- Cd6 S1 Se5(10-10) slab (P31m), d_slab = 19.2 Å: SevenNet-0+D3(BJ) (machine-learned potential) surface energy γ 0.43 J/m²
- Mg4 S1 Te3 (Pmn2₁), O atom occupying a S lattice site (OS), 1 out of 4: SevenNet-l3i5 (machine-learned potential) ΔE_sub -1.48 eV
- C6 Nb2 Si3 W1 (P3m1), neutral C vacancy (VC) (site 5 of 6), supercell size: 48 atoms: r2SCAN mean density of states in a window of roughly ±0.4 eV centred on E_F 0.291 states/eV per atom
- Cu1 K2 Se4 V1(100) slab (Fddd), d_slab = 5.5 Å: r2SCAN mean nearest-neighbor separation 2.547 Å, height difference between the highest and lowest nuclei in the film 7.181 Å, shortest interatomic distance 2.237 Å
- As2 La1 Ni1(100) slab (P4/nmm), d_slab = 9.9 Å: HSE06 workfunction 3.83 eV
- In7 Pd3 (Im-3m), Au atom occupying a Pd lattice site (AuPd), 1 out of 12: r2SCAN (remark: doubtful) ΔE_sub 0.72 eV
- rock-salt PbS, neutral interstitial Cu (Cuᵢ), supercell size: 32 atoms: r2SCAN maximum displacement of a host atom from its unrelaxed position 0.305 Å
- Ca2 Pb3 Sn1 Sr2 Te8 (C2/m): HSE06 cell volume per atom 34.8 Å³ per atom
- Cu1 Mg3 Sr1 (P2₁/m), neutral Cu vacancy (VCu), supercell size: 60 atoms: BLYP mean density of states in a window of roughly ±0.4 eV centred on E_F 0.546 states/eV per atom
- Sr4IrO6 (R-3c), Te substituting for Ir, 1 in 4: PBEsol ΔE_sub -0.80 eV
- As1 Mo2 S2 (P2₁/m): PBEsol (remark: without LO-TO splitting) highest phonon wavenumber at q = 0 (without LO–TO splitting) 446 cm^-1
- SrAgVTe3 (P21/m), (010) surface, 8.4 Å film: PBEsol maximum atom-resolved spin moment 2.223 Bohr magnetons
- Cr1 Rh2 Se4 (P-1), neutral Se vacancy (VSe) (4-fold site), supercell size: 28 atoms: r2SCAN mean outward NN displacement Δr around the defect -0.011 Å, maximum displacement of a host atom from its unrelaxed position 0.121 Å
- Ag4 Bi1 In1 (F-43m), Cd atom occupying an In lattice site (CdIn), 1 out of 4: r2SCAN (remark: doubtful) ΔE_sub 0.23 eV
- Mg3 O8 V2 (Cmce), Ir atom occupying a vanadium lattice site (Ir_V), 1 out of 4: HSE06 ΔE_sub 9.06 eV
- S4 Se4 Ta1 W3 (Cm), Cl atom occupying a Se lattice site (ClSe) (site 4 of 4), 1 out of 8: SCAN+rVV10 mean density of states in a window of roughly ±0.4 eV centred on E_F 0.170 states/eV per atom